Computed values

A Cuᵢ⁰ center in Cu₂Zr₂Si₂AsP (P4mm, tetragonal) (32-atom supercell) was studied in r2SCAN, where its largest displacement of a host atom equals 0.188 angstrom.
Within r2SCAN, a Kᵢ⁰ center in IrNiKCl₆ (P312, trigonal) (27-atom supercell) is found to have a largest displacement of a host atom of 0.315 angstrom.
Within r2SCAN, a V_Sr⁰ center in Mg₂SrN₂ (P4mm, tetragonal) (30-atom supercell) is found to have a largest displacement of a host atom of 1.793 angstrom.
Within r2SCAN, a Pᵢ⁰ center in MoPdP₂ (P6₃/mmc, hexagonal) (32-atom supercell) is found to have a largest displacement of a host atom of 0.275 angstrom.
An Oᵢ⁰ center in PtSn₂TiSe₈ (P3m1, trigonal) (36-atom supercell) was studied in r2SCAN+rVV10, where its largest displacement of a host atom equals 0.575 angstrom.
A neutral K interstitial in KCr5S8 (C2/m) (28-atom cell) was studied in r2SCAN (remark: not the ground state), where its largest displacement of a host atom equals 1.344 angstrom.
Within r2SCAN, a neutral O interstitial in YCuF6 (R-3) (32-atom cell) is found to have a largest displacement of a host atom of 1.149 angstrom.
A Cᵢ⁰ center in RhZnLaGe₂ (I4̄m2, tetragonal) (25-atom supercell) was studied in r2SCAN, where its largest displacement of a host atom equals 0.316 angstrom.
Within r2SCAN, a Heᵢ⁰ center in Y₂SSe₂ (Cmcm, orthorhombic) (30-atom supercell) is found to have a largest displacement of a host atom of 0.075 angstrom.
Within r2SCAN, a neutral Li interstitial in SrTe2 (I4/mcm) (48-atom cell) is found to have a largest displacement of a host atom of 0.121 angstrom.
Within r2SCAN, a Nbᵢ⁰ center in AlIr₂NbSr (I4̄m2, tetragonal) (25-atom supercell) is found to have a largest displacement of a host atom of 2.629 angstrom.
Within r2SCAN, a Hᵢ⁰ center in Pb₂LuSbO₆ (C2/m, monoclinic) (30-atom supercell) (remark: doubtful: the cell's symmetry or starting geometry may have kept it from a lower structure) is found to have a largest displacement of a host atom of 0.112 angstrom.
Within r2SCAN, a V_Si⁰ center (next to 2 Ge and 2 Si) in Si₃Ge₂Sn (I4̄m2, tetragonal) (30-atom supercell) is found to have a largest displacement of a host atom of 2.349 angstrom.
Within r2SCAN, a neutral Cu interstitial in Sc4ZrCu (P4/mmm) (24-atom cell) is found to have a largest displacement of a host atom of 0.749 angstrom.
Within r2SCAN, a Hᵢ⁰ center in HgTl₂SiSe₄ (I4̄2m, tetragonal) (32-atom supercell) is found to have a largest displacement of a host atom of 1.143 angstrom.
A Hᵢ⁰ center in BiY₆P₂Te₃ (P1̄, triclinic) (36-atom supercell) was studied in r2SCAN, where its largest displacement of a host atom equals 0.142 angstrom.